{"formula": "α-cristobalite silica", "xc": "DFT-LDA", "ΔE relative to P6422 [meV per atom]": -0.91}
{"formula": "CO2", "sg": "P42/mnm", "xc": "SevenNet-l3i5 (machine-learned potential)", "ΔE relative to P6422 [meV per atom]": 535.7}